Simulation summary

Crystal & Symmetry & Method & Onset of direct absorption at 10 per μm [eV] & Direct absorption at 589 nm [per μm] & Efficiency of an ideal solar cell 0.5 μm thick by direct absorption [%] \\
\hline
cubic Rb$_4$PbMg$_3$F$_{12}$ & Im$\bar{3}$m, No. 229 & r²SCAN shifted to the HSE06 gap with spin–orbit coupling & 6.13 & 0.00 & 0.0 \\